Simulation summary

HISS run on LaOH(11-20) in R-3m, #166, film thickness 10.0 Å finished: EA = 0.96 eV
DFT-HSE06 run on Mg2BN2Br, (010) surface slab, ~10 Å thick, outermost B replaced by Al finished: EA = 2.81 eV
DFT-HSE06 run on Ni4HfP2(001) in P4_2/mnm, #136, film thickness 3.5 Å (remark: doubtful) finished: EA = 4.57 eV
r²SCAN+D3(BJ) run on Sr2SiO4(110) in P2_1/m, #11, film thickness 7.7 Å finished: EA = 0.72 eV
rVV10 run on TaGaOCl4 in C2, sheet, 1 layer finished: EA = 5.25 eV
DFT-PBEsol run on ordered Mg0.5Zn0.5O(010) in Pmc2_1, #26, film thickness 5.6 Å finished: EA = 3.40 eV
r²SCAN+D4 run on ordered Ga0.5Al0.5As0.5Sb0.5(11-20) in R3m, #160, film thickness 4.2 Å finished: EA = 3.66 eV
DFT-r2SCAN run on ordered W0.5Mo0.5S2, S_Mo^0 in a sheet, 24-atom supercell finished: EA = 5.01 eV